Compound  Space group  System  Method  Result
ordered PbSe₀.₈Te₀.₂  Immm  -  PET-OMat-S (machine-learned potential)  bulk elastic modulus 43 GPa
CsRbHOCl  P1  -0.75% biaxial strain in the (001) plane  GW (G0W0@HSE06)  calculated E_g^dir 6.123 eV